Compound; System; Method; Remark; Result
c-BP; O in an interstitial position (Oᵢ), neutral charge state; hybrid DFT (HSE06); from a small supercell, whose images affect the defect strongly; "distance from O to P (the 2nd nearest P) 2.39 Å; stretching force constant between O and P (the 2nd nearest P) 4.3 eV/Å²; distance from O to P (the 3rd nearest P) 2.52 Å; stretching force constant between O and P (the 3rd nearest P) 4.1 eV/Å²"
InP; O in an interstitial position (Oᵢ), neutral charge state; DFT (r2SCAN); -; "distance from O to P (the nearest P) 1.57 Å; distance from O to In (the nearest In) 2.09 Å; distance from O to In (the 2nd nearest In) 2.95 Å; distance from O to P (the 2nd nearest P) 3.29 Å; distance from O to P (the 3rd nearest P) 3.38 Å"